We ran DFT-r2SCAN on KBa2GdS4 (I-42m, no. 121) and found that its largest site-resolved magnetic moment is 6.98 μ_B, its μ0M is 0.36 T and its energy of the lowest non-ferromagnetic order relative to the ferromagnetic state is 1 meV per magnetic atom.